Computed values

We ran DFT-r2SCAN on hexagonal GaInO3 (space group P63/mmc, No. 194) and found that its E_f is -1.97 eV/atom.